compound & space group & system & method & electron effective mass [m0] \\
\hline
GaAl2N3 & C222 & +3% biaxial strain in the (100) plane & DFT-r2SCAN & 0.27 \\
AlGaSc2N4 & R3m & P = 9 GPa & DFT (LDA) & 0.34 \\
PbAg2GeO4 & Ama2 & - & mBJ & 0.92 \\
TiPbBa2O6 & Pmm2 & under uniaxial strain of -3.6% in the [100] direction & revTPSS & 0.26 \\